DFT results

Within BEEF-vdW, the (010) surface of In5P2Sb3 (Immm) (11.5 Å film) is found to have a density of states within about 0.2 eV of the Fermi level of 0.378 states/eV per atom.
Within rVV10, the (001) surface of RuSeTe (P213) (12.3 Å film) is found to have an electron affinity of 4.4 eV.
Ge substituting for As (site 2 of 6) in InAl2As3 (P3m1) (1 in 24) was studied in DFT-LDA, where its calculated widest gap near the Fermi level equals 0.538 eV and its calculated gap between filled and empty levels equals 0.000 eV.
Ir7Si (Fm-3m) was studied in HSE06 hybrid DFT, where its density of states within about 0.4 eV of the Fermi level equals 0.520 states/eV per atom.
Within HISS, the (10-10) surface of Zn6Pd3La2 (P-62m) (thickness t = 19.8 Å) is found to have a calculated band gap of 0.0 eV.
A neutral Cu antisite on the vanadium site (Cu_V) in VCu3S4 (I-42m) (pure-element reservoirs, 32-atom supercell) was studied in PET-OMat-S (machine-learned potential), where its defect formation energy equals 2.7 eV.
Within r2SCAN meta-GGA, a neutral Ni-on-Co antisite in Co3NiO8 (R-3m) (24-atom cell) is found to have a net spin moment of the cell of 5 μB.
Within r2SCAN meta-GGA, the (110) surface of Mo3Nb2Ti (P4/mmm) (thickness t = 9.0 Å) is found to have a density of states within about 0.2 eV of the Fermi level of 0.991 states/eV per atom.
Within vdW-DF3-opt2, the (101) surface of LaSc5Zn4 (P4/mmm) (6.5 Å film) is found to have a work function of 3.7 eV.
Within r2SCAN meta-GGA, ZnAl3 (C2/m) is found to have a density of states within about 0.2 eV of the Fermi level of 0.338 states/eV per atom, a mean Fermi velocity of 11.57 10⁵ m/s, a shear modulus (Hill average) of 37.87 GPa, a Young's modulus (Hill average) of 99.79 GPa, a Poisson's ratio (Hill average) of 0.318 and a longitudinal speed of sound in a polycrystal of 6.034 km/s.
The (110) surface of AlFe2 (I4/mmm) (thickness t = 10.1 Å) was studied in HSE06 hybrid DFT, where its work function equals 4.7 eV.
A neutral Pt vacancy in Li2PtF6 (P42/mnm) (36-atom cell) was studied in N12, where its net spin moment of the cell equals 3.999 μB and its largest spin moment on one atom equals 0.484 μB.